At the PBEsol on r2SCAN geometries level, a substitutional Ag impurity at the C site in NbC [Fm-3m, cubic] (remark: not checked against measurements; the ideal crystal is unstable in this method) shows a solution energy of Ag relative to bulk Ag and diamond of 4.65 eV.